Computed values

Formula; Space group; System; Functional; Largest atomic spin magnetic moment [μ_B]
RbCrSe2; R-3m; (11-20) surface, 5.7 Å film; optB88-vdW; 3.252